DFT results

Crystal & System & Theory & Remark & I$_{IR}$ per cell (E ⊥ surface) [km/mol] \\
\hline
otherwise H-covered Si(110) & band of the antisymmetric Si-Cl stretch of Cl bonded to Si (one mode per cell) at the reacting site after the step SiH2Cl2(g) → SiHCl2* + H* (at two bonded surface atoms (bare Ge and bare Ge)), 1.3 nm² cell & DFT-PBEsol & not checked against measurements; the product may have lower forms & 0.1 \\